DFT results

We ran RPBE//r2SCAN+rVV10 on the reaction La(TMEDA)* + 3 Cl* → La vacancy + LaCl3(TMEDA)(g) (TMEDA = tetramethylethylenediamine) at a top La atom (originally bonded to 8 Cl) on LaCl$_{3}$ surface with (10$\bar{1}$0) orientation (periodic surface cell, 1.96 nm² in area) (remark: not checked against measurements; a state may be metastable) and found that its energy required for desorption of the etch product is 0.52 eV. When the reaction GaI2* + F* → Ga vacancy + GaFI2(g) at a top Ga atom (originally bonded to 3 F and 2 O) on (010) surface of fluorinated β-Ga$_{2}$O$_{3}$, 11.6 F atoms/nm² (periodic surface cell, 1.37 nm² in area) is calculated with ωB97M-V//r2SCAN+rVV10 (remark: not checked against measurements; a state may be metastable; the surface is metastable, as it has a lower form), the energy required for desorption of the etch product is 4.03 eV.